Computed values

Formula	Symmetry	Case	Method	Remark	Result
alpha-quartz silica	P3221, No. 154	sulfur–copper complex (S(O)–Cu(i)), defect charge of +1	DFT-r2SCAN	such values missed their lab check	initial-state O 1s binding-energy shift from the perfect crystal (one atom 2.5 Å from the defect's centre) 1.45 eV; initial-state O 1s binding-energy shift from the perfect crystal (one atom 2.8 Å from the defect's centre, the lower in value of 2 sorts there) 0.90 eV; initial-state O 1s binding-energy shift from the perfect crystal (one atom 2.8 Å from the defect's centre, the higher in value of 2 sorts there) 1.39 eV; initial-state O 1s binding-energy shift from the perfect crystal (one atom 2.9 Å from the defect's centre) 1.93 eV; initial-state O 1s binding-energy shift from the perfect crystal (one atom 3.0 Å from the defect's centre) 1.00 eV; initial-state O 1s binding-energy shift from the perfect crystal (one atom 3.2 Å from the defect's centre) 1.12 eV
sinoite (disilicon dinitride oxide)	-	germanium at the silicon position (Ge(Si)), defect charge of 0	DFT-r2SCAN	such values missed their lab check	initial-state O 1s binding-energy shift from the perfect crystal (one atom 3.3 Å from the defect's centre) 0.04 eV; initial-state N 1s binding-energy shift from the perfect crystal (one atom 3.5 Å from the defect's centre) 0.05 eV; initial-state N 1s binding-energy shift from the perfect crystal (one atom 4.4 Å from the defect's centre) -0.07 eV
monoclinic hafnium oxide	-	carbon–tin complex (C(O)–Sn(Hf)), q = -2, 4-fold coordinated O site, host O–Hf bond lengths 2.14–2.25 Å	DFT-r2SCAN	such values missed their lab check	initial-state O 1s binding-energy shift from the perfect crystal (one atom 3.2 Å from the defect's centre) -0.37 eV; initial-state O 1s binding-energy shift from the perfect crystal (one atom 3.3 Å from the defect's centre) -0.45 eV; initial-state O 1s binding-energy shift from the perfect crystal (one atom 3.4 Å from the defect's centre) -0.61 eV; initial-state O 1s binding-energy shift from the perfect crystal (one atom 3.5 Å from the defect's centre) -0.49 eV; initial-state O 1s binding-energy shift from the perfect crystal (one atom 3.7 Å from the defect's centre) -0.45 eV; initial-state O 1s binding-energy shift from the perfect crystal (one atom 5.0 Å from the defect's centre) -0.58 eV
IGZO	P2/m, No. 10	silicon–vacancy complex (Si(Ga)–V(Zn)), row-ordered Ga/Zn, charge state -1	DFT-r2SCAN	such values missed their lab check	initial-state O 1s binding-energy shift from the perfect crystal (one atom 3.2 Å from the defect's centre, the higher in value of 2 sorts there) -0.10 eV; initial-state O 1s binding-energy shift from the perfect crystal (one atom 3.6 Å from the defect's centre) -1.20 eV
ordered Hf0.5Zr0.5O2	Pc, No. 7	tungsten–vacancy complex (W(Hf)–V(Zr)), -2 charge state, polar o-phase, Hf and Zr ordered on alternate (001) planes	DFT-r2SCAN	such values missed their lab check	initial-state O 1s binding-energy shift from the perfect crystal (one atom 3.1 Å from the defect's centre) -0.07 eV; initial-state O 1s binding-energy shift from the perfect crystal (one atom 3.2 Å from the defect's centre) -0.99 eV; initial-state O 1s binding-energy shift from the perfect crystal (one atom 3.6 Å from the defect's centre, the lower in value of 2 sorts there) -0.96 eV; initial-state O 1s binding-energy shift from the perfect crystal (one atom 3.6 Å from the defect's centre, the higher in value of 2 sorts there) -0.24 eV; initial-state O 1s binding-energy shift from the perfect crystal (one atom 3.7 Å from the defect's centre) -1.10 eV; initial-state O 1s binding-energy shift from the perfect crystal (one atom 3.8 Å from the defect's centre) 0.38 eV
monoclinic gallium oxide	-	carbon in an interstitial position (C(i)), q = 0, 3-fold coordinated O site, host O–Ga bond lengths 1.84–1.94 Å	DFT-r2SCAN	such values missed their lab check	initial-state O 1s binding-energy shift from the perfect crystal (one atom 1.3 Å from the defect's centre) 1.35 eV; initial-state O 1s binding-energy shift from the perfect crystal (mean over 2 atoms 2.8 Å from the defect's centre, the 3rd highest in value of 3 sorts there) -0.14 eV; initial-state O 1s binding-energy shift from the perfect crystal (one atom 2.8 Å from the defect's centre, the 2nd highest in value of 3 sorts there) -0.01 eV; initial-state O 1s binding-energy shift from the perfect crystal (one atom 2.8 Å from the defect's centre, the highest in value of 3 sorts there) 0.18 eV; initial-state O 1s binding-energy shift from the perfect crystal (one atom 2.9 Å from the defect's centre) -0.06 eV; initial-state O 1s binding-energy shift from the perfect crystal (one atom 3.0 Å from the defect's centre, the lower in value of 2 sorts there) 0.03 eV
monoclinic ZrO2	P21/c	F on O's site next to a vacancy of O, charge +1, on the O site with 4 Zr at 2.15 to 2.27 Å and the O site with 3 Zr at 2.05 to 2.16 Å	DFT-r2SCAN	such values missed their lab check	initial-state O 1s binding-energy shift from the perfect crystal (one atom 3.5 Å from the defect's centre) 0.21 eV; initial-state O 1s binding-energy shift from the perfect crystal (one atom 3.6 Å from the defect's centre) 0.36 eV; initial-state O 1s binding-energy shift from the perfect crystal (one atom 3.9 Å from the defect's centre, the lower in value of 2 sorts there) 0.21 eV; initial-state O 1s binding-energy shift from the perfect crystal (one atom 3.9 Å from the defect's centre, the higher in value of 2 sorts there) 0.30 eV; initial-state O 1s binding-energy shift from the perfect crystal (one atom 4.6 Å from the defect's centre) 0.37 eV
corundum (alumina)	-	carbon–oxygen complex (C(Al)–O(i)), defect charge of -3	DFT-r2SCAN	such values missed their lab check	initial-state O 1s binding-energy shift from the perfect crystal (one atom 2.8 Å from the defect's centre) -1.60 eV; initial-state O 1s binding-energy shift from the perfect crystal (one atom 3.0 Å from the defect's centre) -2.48 eV; initial-state O 1s binding-energy shift from the perfect crystal (one atom 3.2 Å from the defect's centre, the lower in value of 2 sorts there) -2.31 eV; initial-state O 1s binding-energy shift from the perfect crystal (one atom 3.2 Å from the defect's centre, the higher in value of 2 sorts there) -1.01 eV; initial-state O 1s binding-energy shift from the perfect crystal (one atom 3.5 Å from the defect's centre) -0.96 eV
bixbyite indium oxide	-	silicon–silicon complex (Si(In)–Si(In)), q = +2, 6-fold coordinated In site, host In–O bond lengths 2.13–2.23 Å	DFT-r2SCAN	such values missed their lab check	initial-state O 1s binding-energy shift from the perfect crystal (one atom 3.2 Å from the defect's centre) -0.07 eV; initial-state O 1s binding-energy shift from the perfect crystal (mean over 2 atoms 3.4 Å from the defect's centre) 0.89 eV; initial-state O 1s binding-energy shift from the perfect crystal (one atom 3.5 Å from the defect's centre) 0.93 eV; initial-state O 1s binding-energy shift from the perfect crystal (one atom 4.3 Å from the defect's centre) -0.14 eV
antiferrodistortive strontium titanate	-	oxygen–titanium divacancy (V(O)–V(Ti)), charge -2, on the O site with 2 Ti at 1.96 Å and 4 Sr at 2.67 to 2.85 Å	DFT-r2SCAN	such values missed their lab check	initial-state O 1s binding-energy shift from the perfect crystal (one atom 3.4 Å from the defect's centre) 0.10 eV; initial-state O 1s binding-energy shift from the perfect crystal (one atom 4.8 Å from the defect's centre) 0.77 eV